DFT results

Formula, Space group, System, Method, Result
Sn3S2Se4, P3m1, -0.75% uniaxial strain along [1-100], PBE+D3(BJ), direction-averaged hole mass mh (harmonic mean) 0.607 m₀; E(ε) − E(0) 0.425 meV atom⁻¹; uniaxial stress σ (positive in tension) -0.733 GPa
ordered In0.5Al0.5N, P-6m2, at 4 gigapascals, SCAN, electron effective mass m* 0.17 m₀